Al1 Si2 Y6 (Immm) was studied in r²SCAN, where its intermediate-to-maximum principal plasma frequency ratio equals 1, its solar absorptivity of a planar surface equals 48 %, its visible light transmission (VLT) at 10 nm film thickness equals 27 %, its −ε_1/ε_2 at 633 nm equals 0.00, its spectral reflectance at 633 nm equals 51 % and its reflectance contrast between polarisations at 633 nm equals 11 points.